Simulation summary

| Compound | Symmetry | Case | Method | Bulk modulus B_0 [GPa] |
|---|---|---|---|---|
| SnCdSSe | Pmmn | on the lattice of SnGeSSe | PBEsol | 73 |
| Hg4ZnSeTe4 | Cm | - | Stillinger-Weber (force field) | 46 |
| CsRbCd₂Bi₂ | P4mm | - | PET-MAD-S 1.6 (machine-learned potential) | 17 |
| ScBiO₄ | Cmmm | - | MACE-MPA-0 (machine-learned potential) | 141 |